Calculations on the reaction MoO2Br* + H2 → MoHOBr(OH)* on amorphous HfO2 with 6.7 OH/nm², functionalized by O-H* + MoO2Br2 → O-MoO2Br* + HBr (10 Pa gas pressure, 1.19 nm² cell) with transition-state theory on HSE06-D3(BJ)//r²SCAN+rVV10 (remark: not checked against measurements; one patch of a glass that a learned potential made; with estimated vibrations) yield a log10 of the surface reaction rate constant relative to the adsorbed state, k in s⁻¹, T = 250 °C of -4.5.